First-principles data

compound & case & functional & energy of zero-point vibrations [eV] & smallest harmonic wavenumber [1/cm] & max. harmonic vib. freq. [1/cm] \\
\hline
gaseous VMe & name: methylvanadium & ωB97X-D3(BJ) & 0.912 & 453 & 3093 \\